First-principles data

compound, system, functional, remark, thermodynamic energy threshold E_thr at 0 K [eV]
"dissociative electron ionization of gaseous (CuBr)2 to CuBr⁺, neutral CuBr and 2 electrons", -, ωB97M-V//ωB97X-D3(BJ), not checked against measurements, 11.73
reaction ZrF(OH)(g) + e⁻ → Zr(OH)⁺(g) + F(g) + 2e⁻, -, CCSD(T)//ωB97X-D3(BJ), not checked against measurements; a ground state's spin is unsure, 12.88
gas-phase dissociative ionization e⁻ + guan → (CH3)2CHNC(N(CH3)2)NC(CH3)2⁺ + H + 2 e⁻, "parent molecule: the neutral radical of the N,N'-diisopropyl-2-dimethylamidoguanidinato ligand", ωB97M-V//ωB97X-D3(BJ), not checked against measurements, 8.31
gas-phase dissociative ionization e⁻ + AlMe3(CO) → AlMe3⁺ + CO + 2 e⁻, -, CCSD(T)//ωB97X-D3(BJ), not checked against measurements, 9.26
reaction CF3CF=CH2(g) + e⁻ → CH2CFCF2⁺(g) + F(g) + 2e⁻, "parent molecule: 2,3,3,3-tetrafluoropropene", PBE0-D3(BJ)//ωB97X-D3(BJ), -, 12.89
dissociative electron attachment to gas-phase CHI yielding CH⁻ + I, -, ωB97M-V//ωB97X-D3(BJ), not checked against measurements; a ground state's spin is unsure, 1.37
reaction WF2Cl2(g) + e⁻ → WFCl2⁺(g) + F(g) + 2e⁻, -, CCSD(T)//ωB97X-D3(BJ), not checked against measurements; a ground state's spin is unsure, 13.26
gas-phase dissociative ionization e⁻ + TeHEt → TeH⁺ + C2H5 + 2 e⁻, -, CCSD(T)//ωB97X-D3(BJ), not checked against measurements, 11.12